Computed values

At the hybrid DFT (HSE06) level, silicon-site rhodium (Rh_Si) in 3C-SiC (F-43m, No. 216) (total magnetization (μB): 0 for q = +1, 1 for q = 0) (remark: such values missed their lab check) shows a Franck–Condon energy EFC in final charge state +1, from the ground-state geometry of initial charge state 0 of 0.31 eV, a S (q = +1, from the q = 0 geometry) of 4.5, an effective phonon energy ħΩ in charge state +1, along the +1/0 configuration coordinate of 59 meV, a Franck–Condon energy EFC in final charge state 0, from the ground-state geometry of initial charge state +1 of 0.32 eV, a S (q = 0, from the q = +1 geometry) of 4.5 and an effective phonon energy ħΩ in charge state 0, along the +1/0 configuration coordinate of 62 meV.
At the DFT (r2SCAN) level, one impact of a neutral 25 eV O atom on non-crystalline SiO2 having 1.4 free OH groups per nm² of surface (incidence along the surface normal, lateral distance 0.34 Å to the O atom 0.6 Å below the top and 1.46 Å to the Si atom 1.2 Å below the top, slab temperature 0 K, at peak projectile force) (remark: not checked against measurements; one trajectory, not a mean; a learned potential made the glass) shows a relative potential energy (reference: substrate at rest, projectile far from the surface) of 10.71 eV.
According to HSE06 on r2SCAN geometries, a single interstitial Zr atom in a-HfO2 (net charge +3, Fermi energy at midgap, cell average over ground-state sites) (remark: not checked against measurements; a learned potential made the glass; charge or spin leaves the guest in some cells) has a dissolution energy with respect to a free Zr atom of -9.04 eV.
At the RPBE//r2SCAN+rVV10 level, the reaction O(surface) + F2(g) → 2 F(surface) + 1/2 O2(g) on rearranged form of fluorinated α-Al2O3(1-102), with terminal F and bridging F, after replacing 4.9 O per nm² by 2 F each (1.22 nm² cell) (remark: not checked against measurements; a rebuilt layer, which a real surface needn't reach) shows a mean energy change of the reaction on going from zero to this coverage of -4.19 eV.
At the DD-r2SCAN level, a selenium–zinc divacancy (Va_Se–Va_Zn) in cubic ZnSe (lowest-energy configuration for each charge state) (remark: not checked against measurements) shows a (−2/0) transition level above the valence band of 2.22 eV, a rate of change with pressure of ET − EV for the (0/-2) level of -129 meV/GPa and a rate of change with pressure of EC − ET for the (0/-2) level of 199 meV/GPa.
According to PBE0-D3(BJ)//ωB97X-D3(BJ), the gas-phase abstraction Si(CH3)3(N(CH3)2) + O → Si(CH2)(CH3)2(N(CH3)2) + OH has a H(products) − H(reactants) at 298 K of -12.7 kJ/mol.
According to r2SCAN-D4/SMD//B3LYP-D4, the aqueous cleavage of the Ge-Ge bond of GeH(GeH3)2-GeH3 (a cluster model of germanium) by acid hydrolysis with H3O⁺ (with 3 extra water molecules treated explicitly, 1 mol L⁻¹ etchant, via a dissociative pathway) (remark: this method missed its lab check; ωB97M-V's barriers for Ge and SiGe are far above those from measured etch rates) has a free energy of activation ΔG_act (25 °C, max. rise from reactants or any prior minimum) of 182.2 kJ/mol and a base-10 logarithm of the per-bond Eyring rate in s⁻¹ at 25 °C and an etchant concentration of 1 mol L⁻¹ of -19.1.
At the rev-vdW-DF2//r2SCAN+rVV10 level, NH2 on the (0001) face of β-Si3N4 with surface densities of 6.0 nm⁻² Cl and 6.0 nm⁻² NH (coverage 0.67 per nm², reacted: its N on 1 Si, Cl came loose from the slab, and in the surface 1 Si-Cl bond opened) (remark: not checked against measurements; other products may be lower) shows a reactive chemisorption energy, gas-phase reference (negative = exothermic) of -1.06 eV.
At the RPBE//r2SCAN+rVV10 level, initially bare Pd(100), after adsorbing 6.6 Cl per nm² (1.21 nm² cell) (remark: its electronic state is in doubt; r2SCAN+rVV10 missed its lab check on level shifts; r2SCAN+rVV10's magnetism here may be an artefact) shows a work function of 5.41 eV and a work function change relative to the unmodified surface of 0.51 eV.
According to r2SCAN-D4//ωB97X-D3(BJ), the gas-phase dissociation LaPhCl2 → LaPhCl + Cl (remark: not checked against measurements) has an energy required to break the bond at T = 0 K of 5.30 eV.
According to r2SCAN ΔSCF on r2SCAN+rVV10 geometries, an O atom (bonded to C and Si, and to Mg of the surface; one of 4 alike) of intact adsorbed Si(OEt)4 on bare MgO(100) (coverage 0.71 per nm²) (remark: its lab check passed, but had no case like this) has an O 1s core-level binding energy (CLBE, from the surface's pre-adsorption vacuum level, aligned to one measured peak) of 536.44 eV, a ΔBE(O 1s) vs. the substrate peak of 2.57 eV, an O 1s core-level shift excluding final-state screening, relative to the same line of the substrate of 2.07 eV and a final-state term of ΔEB(O 1s) relative to the substrate peak of 0.50 eV.
According to DFT (r2SCAN), the oxygen–fluorine complex (O_N–F_i) in wurtzite GaN (charge 0, Cs symmetry, local vibrational mode: the 5th highest of 5, shared by the defect's O and F, in a phonon gap) has a kinetic energy distribution (KED) fraction for the F atom in the defect of 0.37, a kinetic energy distribution (KED) fraction for the O atom in the defect of 0.35, a kinetic energy fraction of the mode localized on a Ga neighbor at 1.87 Å from the defect O of 0.06, a squared amplitude of the normalised mass-weighted eigenvector on a Ga atom 2.00 Å from the defect O, larger of 2 such values of 0.04, a kinetic energy fraction of the mode localized on the smaller contributor of the 2 Ga neighbors at 2.00 Å from the defect O of 0.04 and a kinetic energy fraction of the mode localized on a Ga neighbor at 1.91 Å from the defect F of 0.03.
At the r2SCAN+rVV10 with HSE06 band edges level, Cu on Bi's site in BiSbTe3 (P2/m) (an ordered alloy, in the growth that favours it most, with chemical potentials relative to the elements of -0.14 eV for Cu and -0.67 eV for Bi) (remark: an unsure finite-size correction; not checked against measurements) shows an E_f(q = -2, EF = E_VBM) of 0.79 eV and a defect formation energy at mid-gap of 0.18 eV.
According to r2SCAN with semicore states, an In atom (bonded to 6 O at 2.08 to 2.59 Å) in a-In–Ga–Zn–O with cation ratio In:Ga:Zn = 2:1:3 (no defects, quench #6) (remark: such values missed their lab check, which had only other elements; a learned potential made the glass; the sign means little, as η is near 1) has a QCC C_Q for In-115 of 176 MHz.
At the harmonic transition-state theory on rev-vdW-DF2 level, Al(C2H5)Cl2* dissociating to AlCl2* + C2H5* on Al/Cu-terminated η2 CuAl(001) in the b < c < a axis convention (remark: this method missed its lab check on barriers) shows a base-10 logarithm of the forward reaction rate constant in s⁻¹ at 200 °C of 6.0, a base-10 logarithm of the forward reaction rate constant in s⁻¹ at 300 °C of 7.2, a base-10 logarithm of the forward reaction rate constant in s⁻¹ at 400 °C of 7.9, a log10 of the site-normalized backward rate constant in s⁻¹ at unit coverages, 300 °C of 9.0 and a common logarithm of the reaction probability per molecule striking the surface from the gas at 300 °C of 0.0.
According to harmonic transition-state theory on r2SCAN+rVV10//rev-vdW-DF2, the reaction Hf(NH2)F* → Hf(HF)(NH)* on Hf/N-terminated HfN(100) (remark: the same calculation in rev-vdW-DF2 missed its lab check on barriers; the path's real top is probably higher; probably too high; only an estimate, as no saddle converged; a reactant or product has no intact minimum) has a base-10 logarithm of the forward reaction rate constant in s⁻¹ at 200 °C of -16.4, a base-10 logarithm of the forward reaction rate constant in s⁻¹ at 300 °C of -10.9 and a base-10 logarithm of the forward reaction rate constant in s⁻¹ at 400 °C of -7.0.
At the DFT (r2SCAN) level, an unsupported (100) film with a thickness of 0.45 nm, made of TaC (Fm-3m, No. 225) (number of atomic layers: 2, T: 300 K, transport axis: [001]) (remark: not checked against measurements) shows a ballistic conductance per width G/W at -0.2 eV relative to the Fermi level of 5.21 G₀/nm, a ballistic conductance per width G/W at -0.1 eV relative to the Fermi level of 5.27 G₀/nm, a ballistic conductance per width G/W at +0.1 eV relative to the Fermi level of 5.97 G₀/nm and a ballistic conductance per width G/W at +0.2 eV relative to the Fermi level of 6.02 G₀/nm.
At the ωB97M-V/SMD//B3LYP-D4 level, the third transition state in the aqueous cleavage of the Ge-Ge bond of Ge(OH)2-Ge on an edge of a ten-atom cage cut from germanium and capped with H, as on a (100) face (a cluster model of germanium) by F⁻ (3 further explicit waters, etchant at 1 mol/L, associative path; at this point: H transfer) shows an IAO partial charge of the central Ge of 1.39 e and an intrinsic atomic orbital (IAO) charge of the departing germanium of -0.17 e.
At the hybrid DFT (HSE06) level, magnesium-site lithium (Li_Mg) in MgZn7Se8 (F-43m, No. 216) (ordered phase of the alloy) shows a shortest Li–Se separation, defect charge +1 of 2.34 Å and a distance of the Li atom from the lattice site, charge +1 of 0.48 Å.
At the RPBE level, NH2 adsorbed on bare tetragonal W2N(001), of the β-Mo2N type (coverage 0.68 per nm², intact) (remark: the same calculation in r2SCAN+rVV10 missed its lab check; the surface is metastable, as it has a lower form) shows an electronic adsorption energy ΔE_ads, exothermic negative of -3.26 eV.
At the ωB97M-V/SMD//B3LYP-D4 level, the aqueous cleavage of the Si-O bond of SiF3-OSi(OSiH3)3 (a cluster model of SiO2) by water (helped by H3PO4) (3 further explicit waters, etchant at 1 mol/L, associative path) (remark: this method missed its lab check; no saddle was found, so a constrained structure stands in for it) shows a Gibbs free energy of the first transition state (Si-O bond formation) relative to the separated reactants at 25 °C of 26.3 kJ/mol.
According to optB88-vdW//rev-vdW-DF2, the reaction AlH3(N(CH3)3)* → AlH3* + N(CH3)3* on Al-terminated Al3Ti(110) precovered with 17.9 Ti per nm² (1.4 nm² cell) (remark: the same calculation in rev-vdW-DF2 missed its lab check on clean surfaces' barriers; the surface itself rearranges; the program warned about an electronic state; further bonds break past the saddle) has an Ea,app (from the gas-phase reactant) of -3.32 eV and a ΔΔE_TS (covered − clean, each vs. gas phase) of -2.47 eV.
At the DFT (PBEsol) level, randomly located carbon interstitial defects (C_i) in NiSi (Pnma, No. 62) (6.2 per 100 host lattice sites, initially placed at the site picked by a machine-learned interatomic potential) (remark: the interstitials may not be on their most stable site; many defects may have changed form on relaxing; a cell changed shape, which a film might not allow) shows an energy difference per interstitial, starting on the DFT-searched site instead of the original site of -0.06 eV.
According to r2SCAN+rVV10 with PBEsol's Born charges and ε∞, perovskite BaZrO3:Si (1 Si_Zr per 8 f.u.) (stress-free, space group Cm, pseudocubic axes a ≤ b ≤ c, single domain at 0 K and fixed strain) (remark: not checked against measurements; functionals disagree on how polar it is; seems to include a switch that may be irreversible; the cell is polar, so this may be a frozen ferroelectric's response; its symmetry isn't settled) has a b-axis relative permittivity between −1 and +1 MV/cm of 95.4, a ΔPb at 1 MV/cm (stiffer polarity) of 3.80 μC/cm2, a stored energy density at 1 MV/cm along the b axis for the stiffer field polarity of 1.86 J/cm³, a b-axis polarisation at 1 MV/cm relative to zero field (softer sense) of 12.93 μC/cm2 and a stored energy density at 1 MV/cm along the b axis for the softer field polarity of 1.85 J/cm³.
According to r2SCAN with semicore states, a Ga atom (bonded to 4 O at 1.82 to 1.91 Å) in a-In–Ga–Zn–O with cation ratio In:Ga:Zn = 10:1:1 (no defects, quench #5) (remark: such values missed their lab check; a learned potential made the glass) has a C_Q(⁷¹Ga) of 20.3 MHz.
According to r2SCAN ΔSCF, the germanium–magnesium complex (Ge_Al–Mg_Al) in wurtzite AlN (charge 0, atom: Mg with 4 N at 2.01 to 2.05 Å, part of the defect) (remark: such values missed their lab check, which had only other elements; the frozen core may make Mg's shifts 10 to 20% too large) has a Mg 2p BE shift referenced to the magnesium-on-aluminum defect with charge -1 of 0.57 eV, an initial-state contribution to the Mg 2p core-level shift relative to substitutional Mg on the Al site in charge state -1 of 0.56 eV and a final-state relaxation contribution to the Mg 2p BE shift (reference: Mg on the Al sublattice at charge -1) of 0.01 eV.
According to hybrid DFT (HSE06), a Ga dangling bond (backed by three N) with added F near the interface of SiO2 on GaN(1-100) (0.6 Å into the GaN from interface 1) (remark: one site in one model; the site was built around H, so may be tight; a lower structure may be missing; not checked against measurements) has a reaction energy ΔE of passivation by atom exchange with F2 molecules, for a Fermi level in the middle of the GaN band gap (ΔE < 0 if exothermic) of -3.02 eV and a defect passivation reaction energy from HF evolving 1/2 H2, exothermic negative, EF at midgap of GaN of -0.12 eV.
At the rev-vdW-DF2 level, HI/Mo(110) with 2.3 acac nm⁻² preadsorbed (1.75 nm² cell, acac: acetylacetonate) (remark: the layer has a lower arrangement that the search missed) shows a minimum bond length from adsorbed-species iodine to surface molybdenum of 2.89 Å and an intra-adsorbate I–H bond length of 1.71 Å.
At the PBEsol ΔSCF on r2SCAN geometries level, an Al atom (bonded to 5 O at 1.81 to 1.94 Å; bonded to the added O; 2.6 Å into the amorphous Al2O3 from the electrode's outer plane) at interstitial O (1.1 Å outside the electrode's outer plane) in a stack of amorphous Al2O3 between Mo(110) electrodes with 6.2 more O per nm² (remark: atoms' shifts narrowly missed their lab check; one small model of the interface; the stack has a lower, rebuilt form; the frozen core made Al's shifts 12% off in test molecules) shows an EB(Al 2p, with defect) − EB(Al 2p, same atom without defect) of 0.00 eV, an Al 2p chemical shift due to initial-state effects, relative to the same atom in the defect-free system of 0.09 eV and a final-state relaxation contribution to the Al 2p BE shift vs. the same atom with no defect of -0.09 eV.
At the DFT-LDA level, the SnS-type SnTe monolayer (uniaxial strain ε = +2% (zigzag), other in-plane axis fixed, optimized from a polar initial guess) (remark: not checked against measurements; it has no polar well) shows a valence-band maximum (VBM) vs. vacuum above the slab of -4.156 eV and a conduction band edge with respect to the vacuum level above the slab of -3.745 eV.
At the DFT-LDA level, polar orthorhombic (Pca21) ZrO2 with Zn on 3.12% of the cation sites and compensating vacancies on 1.56% of the O sites ((001)-oriented film, ε = +2% (biaxial), one Zr31ZnO63 special quasirandom structure, monodomain, x1 along the long cell axis, x3 along P referenced to fluorite) (remark: not checked against measurements) shows an elastic stiffness coefficient c44 (Voigt notation) of 75 GPa, an elastic stiffness coefficient c55 (Voigt notation) of 71 GPa and an elastic stiffness coefficient c66 (Voigt notation) of 99 GPa.
According to PBEsol on r2SCAN geometries, vacancy-mediated migration of iron in TiAlN2 (I4_1/amd, No. 141) (ordered compound, not a random alloy, X_N–V_N pair (X = migrating atom)) (remark: the same calculation in r2SCAN missed its lab check; a lower path may be missing; diffusion in real samples may be far faster) has a Q with thermal equilibrium vacancies (relative to N2) of 6.06 eV.